DFT results

formula; space group; system; theory; remark; result
MgCd2Te3; Cc; temperature: 300; Boltzmann equation in r2SCAN+rVV10; -; "lattice thermal conductivity (κ_xx + κ_yy + κ_zz)/3 at 300 K (r2SCAN, BTE) 3.51 W/m-K; lattice thermal conductivity along the least conductive direction at 300 K (dispersion-corrected r2SCAN) 3.30 W/m-K; ratio of κ_L in the most conductive direction to that in the least conductive at 300 K (Boltzmann transport, r²SCAN) 1.17; mean phonon Γ/ω at 300 K (r2SCAN BTE) 1.74 %"
chalcopyrite silver aluminum sulfide; -; temperature: 300; Boltzmann equation in r2SCAN; -; "lattice thermal conductivity (κ_xx + κ_yy + κ_zz)/3 at 300 K (r2SCAN, BTE) 1.13 W/m-K; minimum over directions of the lattice thermal conductivity κ_l at 300 K from r2SCAN Boltzmann transport 1.08 W/m-K; ratio of κ_L in the most conductive direction to that in the least conductive at 300 K (Boltzmann transport, r²SCAN) 1.06; mean phonon Γ/ω at 300 K (r2SCAN BTE) 4.21 %; proportion of κ_L due to wave-like phonon tunnelling at 300 K (Boltzmann equation, r2SCAN) 15.23 %"
CaPb3Te4; #166; temperature: 300; Boltzmann equation in r2SCAN+rVV10; -; "lattice thermal conductivity (κ_xx + κ_yy + κ_zz)/3 at 300 K (r2SCAN, BTE) 1.03 W/m-K; minimum over directions of the lattice thermal conductivity κ_l at 300 K from r2SCAN Boltzmann transport 1.03 W/m-K; ratio of κ_L in the most conductive direction to that in the least conductive at 300 K (Boltzmann transport, r²SCAN) 1.03; mean phonon Γ/ω at 300 K (r2SCAN BTE) 3.75 %; proportion of κ_L due to wave-like phonon tunnelling at 300 K (Boltzmann equation, r2SCAN) 18.68 %"
stannite Cu2ZnSiTe4; -; temperature: 300, grain: 1; Boltzmann equation in r2SCAN; -; "lattice thermal conductivity (κ_xx + κ_yy + κ_zz)/3 at 300 K (r2SCAN, BTE) 8.64 W/m-K; minimum over directions of the lattice thermal conductivity κ_l at 300 K from r2SCAN Boltzmann transport 7.36 W/m-K; ratio of κ_L in the most conductive direction to that in the least conductive at 300 K (Boltzmann transport, r²SCAN) 1.26; mean phonon Γ/ω at 300 K (r2SCAN BTE) 1.02 %; proportion of κ_L due to wave-like phonon tunnelling at 300 K (Boltzmann equation, r2SCAN) 1.36 %; r2SCAN-BTE mean phonon thermal conductivity κ_ph at 300 K with 1 nm grains 0.383 W/m-K"
ordered Ba0.8Sr0.2O; #166; temperature: 300; Boltzmann equation in r2SCAN; -; "lattice thermal conductivity (κ_xx + κ_yy + κ_zz)/3 at 300 K (r2SCAN, BTE) 2.56 W/m-K; minimum over directions of the r2SCAN lattice thermal conductivity (LTC) at 300 K 2.48 W/m-K; ratio of the largest to the smallest principal lattice thermal conductivity at 300 K calculated with r2SCAN 1.04; mean relative phonon linewidth at 300 K (r2SCAN) 7.5 %; proportion of κ_L due to wave-like phonon tunnelling at 300 K (Boltzmann equation, r2SCAN) 16.46 %"
ordered Mg0.5Cd0.5Se; #33; temperature: 300; Boltzmann equation in r2SCAN+rVV10; -; "lattice thermal conductivity (κ_xx + κ_yy + κ_zz)/3 at 300 K (r2SCAN, BTE) 4.28 W/m-K; minimum over directions of the lattice thermal conductivity κ_l at 300 K from r2SCAN Boltzmann transport 3.96 W/m-K; ratio of κ_L in the most conductive direction to that in the least conductive at 300 K (Boltzmann transport, r²SCAN) 1.21; mean relative phonon linewidth at 300 K (dispersion-corrected r2SCAN) 1.2 %"
AgMg2InTe4; #31; temperature: 300; Boltzmann equation in r2SCAN+rVV10; -; "lattice thermal conductivity (κ_xx + κ_yy + κ_zz)/3 at 300 K (r2SCAN, BTE) 2.03 W/m-K; minimum over directions of the lattice thermal conductivity κ_l at 300 K from r2SCAN Boltzmann transport 1.85 W/m-K; ratio of κ_L in the most conductive direction to that in the least conductive at 300 K (Boltzmann transport, r²SCAN) 1.19; mean relative phonon linewidth at 300 K (dispersion-corrected r2SCAN) 1.8 %; coherence fraction κ_C/(κ_P + κ_C) at 300 K in vdW-corrected r2SCAN 3.97 %"
ScNbNi2Sn2; #122; temperature: 300, grain: 20; Boltzmann equation in r2SCAN+rVV10; -; "lattice thermal conductivity (κ_xx + κ_yy + κ_zz)/3 at 300 K (r2SCAN, BTE) 13.10 W/m-K; minimum over directions of the lattice thermal conductivity κ_l at 300 K from r2SCAN Boltzmann transport 12.54 W/m-K; ratio of κ_L in the most conductive direction to that in the least conductive at 300 K (Boltzmann transport, r²SCAN) 1.07; mean phonon Γ/ω at 300 K (r2SCAN BTE) 0.60 %; proportion of κ_L due to wave-like phonon tunnelling at 300 K (Boltzmann equation, r2SCAN) 3.00 %; direction-averaged lattice thermal conductivity κ_L for 20 nm grains at 300 K from dispersion-corrected r2SCAN 4.06 W/m-K"
AgMg2GaS4; #31; temperature: 300; Boltzmann equation in r2SCAN+rVV10; -; "lattice thermal conductivity (κ_xx + κ_yy + κ_zz)/3 at 300 K (r2SCAN, BTE) 2.68 W/m-K; minimum over directions of the lattice thermal conductivity κ_l at 300 K from r2SCAN Boltzmann transport 2.64 W/m-K; ratio of κ_L in the most conductive direction to that in the least conductive at 300 K (Boltzmann transport, r²SCAN) 1.04; mean phonon Γ/ω at 300 K (r2SCAN BTE) 2.02 %; proportion of κ_L due to wave-like phonon tunnelling at 300 K (Boltzmann equation, r2SCAN) 6.11 %"
Mg2Ge2As3P; C2; -; Boltzmann equation in r2SCAN; -; "lattice thermal conductivity (κ_xx + κ_yy + κ_zz)/3 at 300 K (r2SCAN, BTE) 14.27 W/m-K; minimum over directions of the lattice thermal conductivity κ_l at 300 K from r2SCAN Boltzmann transport 13.51 W/m-K; ratio of κ_L in the most conductive direction to that in the least conductive at 300 K (Boltzmann transport, r²SCAN) 1.14; mean phonon Γ/ω at 300 K (r2SCAN BTE) 0.76 %; proportion of κ_L due to wave-like phonon tunnelling at 300 K (Boltzmann equation, r2SCAN) 0.53 %"
W5N6; P63/mcm; temperature: 300, grain: 20; Boltzmann equation in r2SCAN; "without scattering by electrons; metallic, and in good metals electrons carry most of the heat; the lattice part leaves out scattering by electrons, so may be too high"; "lattice thermal conductivity (κ_xx + κ_yy + κ_zz)/3 at 300 K (r2SCAN, BTE) 14.05 W/m-K; minimum over directions of the lattice thermal conductivity κ_l at 300 K from r2SCAN Boltzmann transport 7.35 W/m-K; ratio of κ_L in the most conductive direction to that in the least conductive at 300 K (Boltzmann transport, r²SCAN) 2.37; direction-averaged κ_L (r2SCAN, 300 K, 20 nm grains) 6.15 W/m-K"
ZnGa2GeN4; #31; temperature: 300; Boltzmann equation in r2SCAN; -; "lattice thermal conductivity (κ_xx + κ_yy + κ_zz)/3 at 300 K (r2SCAN, BTE) 91.04 W/m-K; minimum over directions of the lattice thermal conductivity κ_l at 300 K from r2SCAN Boltzmann transport 88.91 W/m-K; ratio of κ_L in the most conductive direction to that in the least conductive at 300 K (Boltzmann transport, r²SCAN) 1.07; mean phonon Γ/ω at 300 K (r2SCAN BTE) 0.45 %; proportion of κ_L due to wave-like phonon tunnelling at 300 K (Boltzmann equation, r2SCAN) 0.25 %"